Simulation summary

## CSi5 [P-4m2], neutral V_Si defect (site 3 of 6), 48-atom host supercell
HSEsol results
remark: doubtful
DOS near EF (about ±0.4 eV): 0.099 states/eV per atom